Rb2HoYO4 in P-3m1 by DFT-r2SCAN -> in-plane (ab) electron effective mass 0.61 m0, c-axis electron effective mass 0.68 m0